Calculated properties

Within r²SCAN, V₄Mo₃Ir (P4/mmm) is found to have a mean net atomic charge of V from Bader analysis of 0.84 e, a mean net atomic charge of Mo from Bader analysis of -0.47 e and a mean net atomic charge of Ir from Bader analysis of -1.97 e.